Computed values

formula & case & method & remark & result \\
\hline
La at the position of one Al atom in amorphous Al$_{2}$O$_{3}$ between Mo(110) electrodes & distance 2.7 Å to the electrode's outermost atomic plane, interface 1, bonds to 4 O, 8.9×10¹³ cm⁻² & DFT (PBEsol) & one site in one model & number of electrons transferred from the defect to the electrode (Bader) -0.03; Bader charge on La 1.92 e \\
substitutional La on the Hf site in the Ti$_{3}$AlC(001)/m-HfO$_{2}$(001)/Ti$_{3}$AlC(001) metal–insulator–metal stack & distance 2.8 Å to the electrode's outermost atomic plane, interface 1, bonds to 6 O, 7.5×10¹³ cm⁻² & DFT (PBEsol) & one site in one model & number of electrons transferred from the defect to the electrode (Bader) -0.05; Bader charge on La 1.96 e \\
extra N atom at an interstitial site in an Ru(0001)/a-Al$_{2}$O$_{3}$/Ru(0001) sandwich & interface #1, 1.1 Å from the electrode's outermost atomic layer, 10.5×10¹³/cm² & DFT (r2SCAN) & one site in one model & number of electrons transferred from the defect to the electrode (Bader) -0.83; nearest-neighbour distance of the N atom (N–Ru) 1.9 Å; Bader charge on N -0.92 e \\
substitutional Al at the Hf site in an amorphous HfO$_{2}$ stack between W(110) electrodes with 6.2 extra O/nm² & in a-HfO$_{2}$, 3.1 Å from the outermost atomic plane of the electrode at interface 1, coordinated by 7 O, 8.8×10¹³ cm⁻² & DFT (r2SCAN) & one site in one model & number of electrons transferred from the defect to the electrode (Bader) -0.36; nearest-neighbour distance of the Al atom (Al–O) 1.85 Å; Bader charge on Al 2.59 e \\
C_O defect in a TiN(111)/orthorhombic Hf$_{0.5}$Zr$_{0.5}$O$_{2}$/TiN(111) capacitor & distance to the outermost electrode plane 1.4 Å, interface 1, neighbours: 3 Ti, 1 Zr, sheet density 6.3×10¹³ cm⁻² & DFT (r2SCAN) & one site in one model; the defect moves or rebonds away from this site & number of electrons transferred from the defect to the electrode (Bader) -0.25; nearest-neighbour distance of the C atom (C–Ti) 2.13 Å; Bader charge on C -2.03 e \\
O_i in the Ru(0001)/a-SiO$_{2}$/Ru(0001) stack with 1.1 excess O per nm² & interface #1, 1.2 Å from the electrode's outermost atomic layer, 10.5×10¹³/cm² & hybrid DFT (HSE06) & one site in one model; run without spin & number of electrons transferred from the defect to the electrode (Bader) -0.92; Bader charge on O -0.94 e \\
V_O in TiN(001)/a-ZrO$_{2}$/TiN(001) with 5.2×10¹⁴ cm⁻² extra O & distance to the outermost electrode plane 1.9 Å, interface 1, neighbours: 1 Ti, 2 Zr, sheet density 8.6×10¹³ cm⁻² & DFT (r2SCAN) & one site in one model; only metastable here & number of electrons transferred from the defect to the electrode (Bader) 0.81; min. Ti-Zr dist. across vacancy 3.80 Å \\
interstitial O in a stack of amorphous Al2O3 between TaN(001) electrodes with 4.8 more O per nm² & 1.7 Å from the electrode's outer plane at interface 1, 8.0×10¹³ per cm² & DFT (PBEsol) & one site in one model & number of electrons transferred from the defect to the electrode (Bader) -0.97; Bader charge on O -1.30 e \\
F_O in the TiN(001)/a-HfO$_{2}$/TiN(001) stack with 5.2 excess O per nm² & in a-HfO$_{2}$, 5.2 Å from the outermost atomic plane of the electrode at interface 1, coordinated by 3 Hf, 8.6×10¹³ cm⁻² & DFT (r2SCAN) & one site in one model & number of electrons transferred from the defect to the electrode (Bader) 0.45; Bader charge on F -0.81 e; nearest-neighbour distance of the F atom (F–Hf) 2.15 Å \\
V_O in an m-HfO$_{2}$(010) stack with Mo(110) electrodes on both sides and 5.6 excess O/nm² & site in the monoclinic-phase HfO$_{2}$ film with 4 Hf bonds, 4.3 Å from the electrode's outermost plane at interface 2, 9.4×10¹³ cm⁻² & DFT (r2SCAN) & one site in one model; only metastable here; unstable Bader basins & number of electrons transferred from the defect to the electrode (Bader) 0.03 \\
F on O's site in a stack of monoclinic HfO$_{2}$(010) between Pt(111) electrodes & distance to the outermost electrode plane 2.4 Å, interface 1, neighbours: 2 Hf, 1 Pt, sheet density 9.4×10¹³ cm⁻² & hybrid DFT (HSE06) & one site in one model; run without spin & number of electrons transferred from the defect to the electrode (Bader) 0.37; Bader charge on F -0.82 e \\
interstitial hydrogen in an a-SiO$_{2}$ stack contacted on both sides by TaN(001) electrodes, with an O excess of 4.0 nm⁻² & interface #1, 1.6 Å from the electrode's outermost atomic layer, 8.0×10¹³/cm² & LAK & one site in one model & number of electrons transferred from the defect to the electrode (Bader) -0.36; Bader charge on H -0.49 e \\
O_i in the W(110)/a-Al$_{2}$O$_{3}$/W(110) stack with 6.2 excess O per nm² & interface #1, 1.4 Å from the electrode's outermost atomic layer, 8.8×10¹³/cm² & DFT (PBEsol) & one site in one model & number of electrons transferred from the defect to the electrode (Bader) -0.99; Bader charge on O -1.19 e \\
interstitial nitrogen in an a-Al$_{2}$O$_{3}$ stack contacted on both sides by TiN(001) electrodes, with an O excess of 5.2 nm⁻² & interface #1, 1.0 Å from the electrode's outermost atomic layer, 8.6×10¹³/cm² & LAK & one site in one model; includes another atom's leaving its site & number of electrons transferred from the defect to the electrode (Bader) -1.36; Bader charge on N -1.01 e \\
O vacancy in a stack of amorphous HfO2 and amorphous SiO2 between TiN(001) electrodes with 1.7 more O per nm² & 4.1 Å from the electrode's outer plane at interface 2 (with the amorphous SiO2), in the amorphous SiO2, at a site bonded to 2 Si, 8.6×10¹³ per cm² & DFT (r2SCAN) & one site in one model & number of electrons transferred from the defect to the electrode (Bader) 0.02; closest Si-Si approach across the vacancy 2.41 Å \\
La_Hf in W(001)/o-Hf$_{0.5}$Zr$_{0.5}$O$_{2}$/W(001) & distance 2.4 Å to the electrode's outermost atomic plane, interface 1, bonds to 6 O, 7.5×10¹³ cm⁻² & DFT (r2SCAN) & one site in one model; includes another atom's leaving its site & number of electrons transferred from the defect to the electrode (Bader) -0.10; nearest-neighbour distance of the La atom (La–O) 2.38 Å; Bader charge on La 1.93 e \\
O_i in the W(110)/a-SiO$_{2}$/W(110) stack with 1.8 excess O per nm² & interface #1, 1.2 Å from the electrode's outermost atomic layer, 8.8×10¹³/cm² & LAK & one site in one model; unstable Bader basins & number of electrons transferred from the defect to the electrode (Bader) -1.13; Bader charge on O -1.21 e \\